Computed values

Within r2SCAN, a Zn atom (bonded to 4 O; 3.06 Å from the defect) at an O vacancy (charge +2; the missing O was bonded to 1 In, 1 Ga and 1 Zn; nearest metals In at 2.2 Å, Zn at 2.2 Å, Ga at 2.8 Å, Zn at 3.1 Å and In at 3.5 Å) in InGaZnO4 (amorphous, low density, 5.24 g/cm³) (remark: not checked against measurements; a learned potential made the glass; includes a lasting rearrangement of the glass; without the cell's charged background, about 0.2 eV higher per unit of positive charge; with the core hole its sign may differ) is found to have a Zn 1s BE shift (initial state only) vs. mean Zn BE of the defect-free film of 0.48 eV and an initial-state Zn 1s core-level shift (CLS) from the same atom's binding energy in the pristine structure of 0.09 eV. HfCl4 adsorbed on a full inhibitor layer of aniline (bound by aniline → C6H6N* + H*; 1.4 per nm²), less one molecule per cell, on dried non-crystalline SiO2 featuring exposed, strained Si sites and free OH groups at an areal density of 1.4 nm⁻² (1.45 nm² cell, gas at 10 Pa) was studied in transition-state theory on HSE06-D3(BJ)//r2SCAN+rVV10 (remark: not checked against measurements; one patch of a glass that a learned potential made; the slab has a lower form; with estimated vibrations), where its log10 of the equilibrium fractional coverage of the molecular (non-dissociated) precursor state at 250 °C, ignoring its reactions equals -0.1.